HfSn2GeO8 (P-4m2), N substituting for O (next to 1 Hf and 2 Sn), 1 in 16 by vdW-DF2 => net spin moment of the cell 0.999 μB, largest spin moment on one atom 0.560 μB